DFT results

According to r²SCAN, BaAuInGa₂ in Imm2, #44 has a width of hyperbolic range of 0.00 eV and a mean interband ε2 from 800 to 2500 nm of 27.
According to r²SCAN, BaAg2Sn2 in I4/mmm has an interband ε2 (3 eV) of 9.6 and an interband ε2 (5 eV) of 6.6.
According to r²SCAN, Zr₂Ag in C2/m, #12 has a calculated band gap of 0.00 eV.
At the r²SCAN level, rammelsbergite (NiAs2) in Pnnm shows a states at the Fermi level per eV per atom of its element (Ni 3d) of 0.46, a states at the Fermi level per eV per atom of its element (As 4s) of 0.060 and a states at the Fermi level per eV per atom of its element (As 4p) of 0.27.